Calculated properties

HSE06 gives a neutral missing silicon atom (VSi) (next to 5 Ni, 2 Ru and 6 Si) in Ni$_3$RuSi$_4$ (R3, no. 146) (32-atom supercell, referenced to the pure elements) (remark: doubtful: it includes the strain energy of another functional's geometry) a formation energy of 0.73 eV.

r2SCAN+rVV10 gives the (001) surface of Y5GeTe4 (I4/m) (6.0 Å film) an electronic density of states near the Fermi level (within about 0.2 eV) of 0.515 states/eV per atom.

r2SCAN predicts that V substituting for Ti (next to 8 Al and 4 Ti) in Ti3InAl2 (P4/mmm) (1 in 12) has a lattice constant a of 2.872 Å, a c of 12.23 Å, an average distance from the dopant site to its 12 nearest neighbors of 2.810 Å and a change in cell volume per atom of -1.058 %.

PBEsol gives Hf$_4$TiW (Amm2, no. 38) a calculated bandgap energy of 0.00 eV.

r2SCAN gives a substitutional mercury impurity at the thallium site (HgTl) in InNa$_2$S$_4$Tl (P2/m, no. 10) (1 of 4 replaced) a lattice constant a of 6.772 Å, a cell parameter along the b axis of 3.829 Å, a c of 7.045 Å, an average distance from the dopant site to its 6 nearest neighbors of 2.701 Å and a change in cell volume per atom of -0.189 %.

HSEsol gives a D019 Fe$_3$Ga(10$\bar{1}$0) slab (4.4 Å slab) a calculated bandgap energy of 0.00 eV.

PET-OMAD-S (machine-learned potential) predicts that an Au$_2$BiSn(11$\bar{2}$0) slab (P$\bar{6}$m2, no. 187) (4.5 Å slab) has a specific surface energy of 0.58 J/m^2.

r2SCAN+D3(BJ) gives a sheet of Sb$_3$Se$_8$V (R$\bar{3}$m, no. 166) (2 ML) (remark: doubtful) an electronic density of states near the Fermi level (within about 0.2 eV) of 0.268 states/eV per atom and an electron spin polarization in an energy window around E$_F$ of 3.41 %.

r2SCAN predicts that a substitutional molybdenum impurity at the vanadium site (Mo$_\text{V}$) in B$_6$V$_2$W (P6/mmm, no. 191) (1 of 6 replaced) has a ΔE$_{sub}$ of 1.63 eV.

PET-OMat-S (machine-learned potential) predicts that an As$_2$CaPd(001) slab (Cmcm, no. 63) (6.9 Å slab) has a specific surface energy of 0.51 J/m^2.

PET-OMAD-S (machine-learned potential) gives Ag2CdSnS4 (Pmn21) an incompressibility of 58 GPa.

PBEsol gives a neutral Ti vacancy (site 3 of 4) in Ti6RuCu5 (Cm) (36-atom cell) an electronic density of states near the Fermi level (within about 0.4 eV) of 0.872 states/eV per atom.

PET-MAD-S 1.6 (machine-learned potential) gives a neutral missing copper atom (VCu) (site 1 of 3) in Al$_2$Cu$_3$Ti$_5$ (P3m1, no. 156) (40-atom supercell, referenced to the pure elements) a formation energy of 1.09 eV.

PBEsol+DMFT gives the (110) surface of CrMn2Si (P4/mmm) (3.9 Å film) a largest local d moment surviving at long times in the paramagnet of 1.391 μB, a maximum instantaneous local moment of a d shell of 2.420 μB and a m*/m$_{band}$ of 2.616.

LDA predicts that Mg$_2$MnS$_8$Sc$_3$ (R$\bar{3}$m, no. 166) has an electronic density of states near the Fermi level (within about 0.4 eV) of 0.164 states/eV per atom, an electron spin polarization in an energy window around E$_F$ of 78.00 % and a highest spin magnetic moment among all atomic sites of 3.637 μB.

PET-OMat-S+D3(BJ) (machine-learned potential) predicts that a sheet of Ga2TeS (P63mc) (2 layers) has an energy of cleavage of 0.31 J/m^2.